First-principles data

Q: What does HSE06 with spin-orbit coupling give for orthorhombic LaP₃O₉ in C222₁, no. 20?
A: The spin splitting at the conduction edge in HSE06 is 0.000 meV, the band gap with spin-orbit coupling in HSE06 is 7.56 eV, the spin splitting at the valence edge in HSE06 is 0.000 meV, the linear coefficient of the valence edge's spin splitting in HSE06 is 0.01 eV Å, the linear coefficient of the conduction edge's spin splitting in HSE06 is 0.00 eV Å and the excess of the least direct gap over the band gap with spin-orbit coupling in HSE06 is 0.00 eV.